DFT results

## a shorted capacitor of wurtzite AlN (0001) between Ti-ended TiN(111) electrodes, 12 cation planes thick, rock-salt TiN strained to fit the film, abrupt single-domain model
r2SCAN+rVV10 results
remark: not checked against measurements
Pz(film center)/Pz(bulk): 100 %

## Ti-doped polar orthorhombic ZrO₂ (Pca2₁) with Ti on 6.25% of cation sites, single-domain (001) epitaxial film at -3% in-plane biaxial strain, single Zr₃₀Ti₂O₆₄ SQS, 1 ∥ long axis, 3 ∥ polarization defined relative to the fluorite phase
DFT-PBEsol results
remark: not checked against measurements; functionals disagree widely
clamped-film piezoelectric coefficient d33,f along the film normal: -1.09 pm/V

## InGaZnO₄ (amorphous, low density, 5.53 g/cm³), O atom (bonded to 1 In, 1 Ga and 2 Zn at 1.94 to 2.27 Å), undefected host, quenched structure no. 4
r2SCAN with semicore states results
remark: such values missed their lab check; a learned potential made the glass
C_Q(¹⁷O): -3.94 MHz

## NH₃ adsorbed at the bare (100) facet of TiN, adsorbed without dissociation, 0.86/nm²
rev-vdW-DF2 results
remark: the same calculation in r2SCAN+rVV10 missed its lab check
binding energy to the surface (negative if bound): -0.86 eV

## aqueous-phase [Ce(SO₄)(OH)(H₂O)₆], dodecahedral, doublet, ligand bound by 1 sulfuryl O; ligand, in any protonation state: sulfate
ωB97M-V/SMD//B3LYP-D4 with no outer waters results
Wiberg bond order from Ce to the ligand's sulfuryl O: 0.41
cerium–hydroxo Wiberg bond order (WBO): 0.84
lowest Ce–OH2 Wiberg bond index: 0.23
max Wiberg BO for Ce–aqua bonds: 0.27

## γ-BeCu
r2SCAN + Boltzmann transport with electron-phonon scattering results
remark: this method missed its lab check on Hall coefficients for a constant mean free path
ordinary low-field Hall coefficient RH at 295 K (negative for electrons): 0.354 ×10⁻¹⁰ m³/C
lattice-scattering-limited Hall mobility at 295 K: 9.2 cm²/Vs

## β-gallium oxide, Arᵢ defect, chemical potentials referenced to the elemental phases
rev-vdW-DF2 with HSE06 band edges results
remark: a lower state may be missing; not checked against measurements
formation energy (EF = Eg/2): 6.35 eV
thermodynamically stable charge state at EF = E_VBM + Eg/2: 0.00 e

## amorphous Si₃N₄ with 4.3×10¹⁴ cm⁻² NH₂ and 4.3×10¹⁴ cm⁻² NH, reaction N-[C4H8O]* + HfCp2Me2 → N-Hf(C5H5)2Me* + [C4H8O]Me* (HfCp2Me2 = bis(cyclopentadienyl)dimethylhafnium) at a full inhibitor layer of butanal (bound by butanal → C4H8O*; 0.9 per nm²), 1.16 nm² surface unit cell
rev-vdW-DF2//r2SCAN+rVV10 results
remark: not checked against measurements; a structure isn't fully relaxed; from a constrained structure, not a true saddle; its edge-sharing tetrahedra may be unusually reactive; one patch of a glass that a learned potential made; the slab has a lower form
TS energy relative to separated reactants: 3.66 eV
activation barrier from the adsorbed state: 4.43 eV

## Co(0001) whose terrace holds 4.8 Cl atoms per nm², etch step *CoCl2 + *Cl → CoCl3(g) (the Co is an adatom, and takes Cl from the terrace), surface unit cell of 0.84 nm²
r2SCAN+rVV10 results
remark: not checked against measurements; the open-shell product is less sure
ΔE to the separated products: 3.92 eV
E_des of the gaseous product: 4.07 eV

## gas-phase reaction BCl2(NHMe) → BCl2 + NHMe
PBE0-D3(BJ) results
remark: not checked against measurements
reaction enthalpy for bond cleavage at 298 K: 531.2 kJ/mol
ΔrS(298 K, 1 bar): 181 J/(mol K)

## gas-phase dissociation IrCp(cod)⁺ → IrCp⁺ + cod, cod: 1,5-cyclooctadiene
ωB97M-V//ωB97X-D3(BJ) results
remark: not checked against measurements
dissociation energy at 0 K: 4.85 eV

## gas-phase reaction [WCl5]2 → 2 WCl5
ωB97M-V//PBE0-D3(BJ) results
remark: not checked against measurements; a ground state's spin is unsure; spin-orbit coupling is treated only roughly
reaction enthalpy for dissociation at 298 K: 71.5 kJ/mol
ΔrG (298 K, 1 bar): 12 kJ/mol
ΔrG (500 K, 1 bar): -29 kJ/mol
ΔrG (700 K, 1 bar): -68 kJ/mol

## Ge-doped tetragonal ZrO₂ (P42/nmc) with 6.25% of the cation sites substituted, in-plane lattice fixed to the polar phase's (001) plane at -2% biaxial strain, most stable orientation of this phase, one Zr₃₀Ge₂O₆₄ special quasirandom structure
DFT (LDA) results
remark: the same calculation in r2SCAN+rVV10 missed its lab check
mean static k value at fixed strain: 31.8
static permittivity normal to the film at fixed strain, with its fourfold axis in the film's plane: 35.7
smallest principal component of the clamped static dielectric tensor: 22.4
middle eigenvalue of the static dielectric tensor at fixed strain: 35.7
largest principal static relative permittivity ε^S: 37.2

## diamond cubic silicon, (Ge(Si) + Zn(Si)) complex, charge -2, atom: Zn with 3 Si at 2.33 to 2.34 Å and 1 Ge at 2.39 Å, part of the defect
r2SCAN ΔSCF results
remark: such values missed their lab check, which had only other elements; one k-point can split like atoms by about 0.3 eV
ΔEB(Zn 2p) relative to Zn_Si (q = -2): 0.00 eV
initial-state term of ΔEB(Zn 2p) (reference: Zn on the Si site, defect charge -2): -0.07 eV
final-state contribution to the Zn 2p core-level shift relative to Zn on the Si site in charge state -2: 0.07 eV

## antipolar orthorhombic ZrO₂ (space group Pbca) in which gadolinium and gallium substitute for 3.12% and 3.12% of the cations, respectively, and 1.56% of the oxygen sites are left empty to compensate, fully relaxed Zr₃₀GdGaO₆₃ supercell, one special quasi-random structure
HSE06 on r2SCAN+rVV10 geometries results
remark: not checked against measurements; 4f levels left out
E_HOMO − E_HOMO(polar Pca2_1 phase), anion-aligned: -0.17 eV
conduction band minimum relative to that of the polar Pca21 phase (aligned at the anions): 0.04 eV

## SiF₂N(CH₃)₂* → N(CH₃)₂* + SiF₂* on Si-terminated CoSi₂(111)
harmonic transition-state theory on optB88-vdW//rev-vdW-DF2 results
remark: the same calculation in rev-vdW-DF2 missed its lab check on barriers
log10(k1/s⁻¹), forward step, T = 200 °C: 4.0
log10(k1/s⁻¹), forward step, T = 300 °C: 5.6
log10(k1/s⁻¹), forward step, T = 400 °C: 6.8
log10 of the reverse reaction rate per site in s⁻¹ at unit coverages and 300 °C: 10.7

## W(110) whose terrace holds 0.9 Cl atoms per nm², etch step *WO2Cl + *Cl → WO2Cl2(g) (the W is an adatom, and takes Cl from the terrace), surface unit cell of 1.13 nm²
transition-state theory on r2SCAN+rVV10 results
remark: not checked against measurements; a higher saddle may lie on the way; the products lie above the transition state
log10(k/s⁻¹) from an intermediate at 25 °C: -1.2
log10(k/s⁻¹) from an intermediate at 250 °C: 4.8
log10(k/s⁻¹) from an intermediate at 600 °C: 8.0

## gas-phase silylation Ir(acac)(CO)2 + SiH4 → Ir(SiH3)(CO)2 + Hacac, Hacac: acetylacetone (enol), acac: acetylacetonate
ωB97X-D3(BJ) results
entropy of the singlet transition state for step 2 of 2 relative to the separated reactants at 298 K and 1 bar: -119.3 J/(mol K)
ZPE correction to the TS enthalpy relative to the isolated reactants (singlet surface, step 2 of 2): -5.1 kJ/mol

## the reaction Ni(CH2CHCH2)2(g) + Si2H6(g) → NiSi2(s) + CH3CHCH2(g) + CH2CCH2(g) + 3 H2(g)
optB88-vdW//rev-vdW-DF2 results
remark: this method missed its lab check, putting depositions too far uphill
electronic energy change of the reaction, ΔE: -1.07 eV
thermodynamic driving force as ΔG of reaction at 200 °C, each gas at 1 bar: -2.97 eV
thermodynamic driving force as ΔG of reaction at 300 °C, each gas at 1 bar: -3.33 eV
thermodynamic driving force as ΔG of reaction at 400 °C, each gas at 1 bar: -3.70 eV

## a-SiO₂ with an OH site density of 4.1 sites/nm², reaction BuNH2 → C4H10N* + H* (by N-H scission, opening one of the surface's Si-O bonds; BuNH2 = butylamine), 1.45 nm² surface unit cell
rev-vdW-DF2//r2SCAN+rVV10 results
remark: r2SCAN+rVV10 missed its lab check on barriers; one patch of a glass that a learned potential made; the slab has a lower form
activation barrier from the adsorbed state: 1.65 eV
TS energy relative to separated reactants: 0.36 eV

## tungsten disilicide (WSi₂) in I4/mmm, dissolved Ti, rich conditions defined by equilibrium with the elemental solids or by vacancy formation energies falling to zero, other intermetallic or compound phases disregarded
DFT-r2SCAN results
remark: this method missed its lab check; may not be converged with the cell's size; this route is in doubt
W-rich equilibrium activation enthalpy of diffusion via V_W, with its most stable site as the zero of energy: 10.14 eV
equilibrium activation energy for diffusion by the W vacancy mechanism, relative to its most stable site (Si-rich limit): 9.20 eV

## CH₃N(C)CH₂CNCH₃* + O* → CH₃N(C)CH₂CNCH₂* + OH* step on the (111) surface of Ni
RPBE//rev-vdW-DF2 results
remark: not checked against measurements
reaction energy relative to isolated adsorbed species, without coadsorbate interactions: 0.81 eV

## alpha-alumina in R3̄c, (Si(Al) + V(Al)) complex, charge +1, spin 3/2, about C3 symmetry, nucleus: O with 4 Al at 1.85 to 2.03 Å, 2.74 Å from the atom with the most spin, mean of 3 alike
DFT-HSE06 results
remark: the ground state is unsure
Fermi contact hyperfine coupling a_iso of ¹⁷O: -0.89 MHz
uniaxial hyperfine constant b of the oxygen-17 nucleus (A∥ = a + 2b): -1.18 MHz
¹⁷O quadrupole coupling constant: 1.90 MHz
quadrupolar asymmetry parameter ηQ: 0.54
atomic spin population (Voronoi partitioning): 0.019 electrons
net s-electron spin within the atom's projector augmented-wave sphere: 0.001 electrons

## short-circuited Mo(110)/Hf₀.₅Zr₀.₅O₂(001)/Mo(110) capacitor with a polar Pca2_1 film, t = 8 cation layers, cation-ordered, Mo (bcc) strained to lattice-match the film, abrupt monodomain model, P = 0 for cubic fluorite, upper interface with La on every outermost cation site and 1/2 V_O per site, P down (away from the upper interface)
RPBE on r2SCAN+rVV10 geometries results
remark: not checked against measurements
electric field across the film thickness (negative when opposing the polarisation): -4.3 MV/cm

## regular network O atom close to the interface of amorphous Al₂O₃ on amorphous InGaZnO₄, 3.2 Å into the amorphous Al2O3 from interface 1, total charge +1, reaction: O-H → H on another O, sought towards the channel's middle
r2SCAN + harmonic transition-state theory results
remark: one path at one site in one model; only H's modes are counted; no tunnelling; not checked against measurements
kf,H/kf,D at 125 °C: 3.7
kf,H/kf,D at 400 °C: 2.4

## the intermediate in the aqueous cleavage of the Hf-N bond of Hf(OH)3-NHHf(OH)3 (a cluster model of the oxidised surface of a nitride of Hf) by HF2⁻, 3 further explicit waters, etchant at 1 mol/L, a path on which the metal first binds the new group; at this point: with the bond whole and a new group other than water on the metal
B3LYP-D4/C-PCM results
Hf–N(leaving group) distance: 2.268 angstrom
interatomic distance between Hf and F in the new bond: 2.031 angstrom
∠(new ligand–central atom–leaving group): 168 deg

## O-site N in amorphous In-Ga mixed oxide ([In]:[Ga] = 1:5), O site, originally CN = 3 with r(O–Ga) = 1.83, 1.85 Å and r(O–In) = 2.13 Å, EC − EF = 0, w.r.t. ½N₂ and ½O₂
DD-PBE0 results
remark: a learned potential made the glass; not checked against measurements, and a related check on crystals missed; one site in one model
formation energy at charge +1: 6.96 eV
formation energy at charge -1: 3.09 eV

## interstitial Mo in a-SiOₓ with stoichiometry parameter x = 1.5, q = 0 e, averaged over the simulation cells
DFT-r2SCAN results
remark: not checked against measurements; the glass is a bond-switching model; an electronic state is unsure
ΔE‡ for 10 Å migration from the lowest-energy site: 3.95 eV

## solution reaction NH₃ + Si(OH)₃(OSi(OH)₃) → Si(OH)₃(NH₂) + Si(OH)₄ (solvent: water), 1 M undissociated species in pure water, implicit solvent only
DLPNO-CCSD(T)/CBS//B3LYP-D4 plus ωB97M-V/SMD solvation results
remark: checked against only a few measurements
reaction Gibbs energy ΔrG at 25 °C: 46.6 kJ/mol

## the gas-phase dissociative ionization e⁻ + TiCl3(NMe2) → TiCl3⁺ + NMe2 + 2 e⁻
PBE0-D3(BJ)//ωB97X-D3(BJ) results
remark: not checked against measurements
thermochemical threshold Eth(0 K): 11.97 eV

## gas-phase reaction Rh(acac)(COD) + Si₂H₆ → Rh(SiH₃)₂(acac)(COD), acac: acetylacetonate, cod: 1,5-cyclooctadiene
ωB97M-V//ωB97X-D3(BJ) results
κ_Eck at 100 °C for the highest-lying TS: 1
κ_Eck at 200 °C for the highest-lying TS: 1
κ_Eck at 300 °C for the highest-lying TS: 1
κ_Eck at 400 °C for the highest-lying TS: 1

## the aqueous conversion of [ZnCl2(OH)(H2O)]⁻ (tetrahedral, singlet) to [ZnCl2(OH)]⁻ (trigonal planar, singlet), balanced by liquid water
PBE0-D3(BJ)/SMD//B3LYP-D4 with no outer waters results
remark: not checked against measurements
standard Gibbs energy change at 25 °C: 11.0 kJ/mol